Calculated properties

the dissociation of adsorbed CH3CH(CH3)OH into adsorbed CH3CH(CH3)O and H on Cl-precovered Ru(0001) (5.9 Cl atoms per nm²) (lateral cell area: 1.02 nm²) was studied in harmonic transition-state theory on optB88-vdW//rev-vdW-DF2 (remark: the same calculation in rev-vdW-DF2 missed its lab check on clean surfaces' barriers; may be too fast, as any rise to the separated fragments isn't counted), where its log10 of the forward rate constant in s⁻¹ (200 °C) equals 3.5, its log10 of the forward rate constant in s⁻¹ (300 °C) equals 5.1 and its log10 of the forward rate constant in s⁻¹ (400 °C) equals 6.3.
the reaction Rh(MeCp)(chd)* + H* → Rh(chd)* + MeCpH* on Rh(100) (MeCpH: 1-methylcyclopentadiene, chd: 1,3-cyclohexadiene) was studied in harmonic transition-state theory on rev-vdW-DF2 (remark: this method missed its lab check on barriers; an adsorbed state has a lower form, perhaps behind a barrier; the path may rise further; only an estimate, as no saddle converged), where its log10 of the forward rate constant in s⁻¹ (200 °C, per site at unit coverages) equals 10.7, its log10 of the forward rate constant in s⁻¹ (300 °C, per site at unit coverages) equals 11.0 and its log10 of the forward rate constant in s⁻¹ (400 °C, per site at unit coverages) equals 11.3.